Simulation summary

| compound | symmetry | system | theory | remark | surface energy [J/m²] |
|---|---|---|---|---|---|
| orthorhombic Ti$_{2}$Mo$_{3}$Si$_{3}$(100) slab | Ibam, #72 | 9.6 Å thin film | hybrid DFT (HSE06) | doubtful: it includes the strain energy of another functional's geometry | 2.92 |